Calculated properties

1. a-Si3N4 with 4.3 NH2/nm² and 4.3 NH/nm², surface N atom (bonded to 3 Si, and to Hf of the adsorbate; 2.1 Å below the adsorbate-free surface's top heavy atom) beside the adsorbed product of the step N-H* + HfCl4 → N-HfCl3* + HCl, θ = 0.86 nm⁻²: r²SCAN+rVV10 (remark: one small patch, and a learned potential made the glass; the surface is metastable, as it has a lower form; the product may have lower forms) minimum bond distance r_min(N–Si) 1.77 angstrom, longest N–Si bond 1.79 angstrom, N–Hf bond length to the adsorbate 2.67 angstrom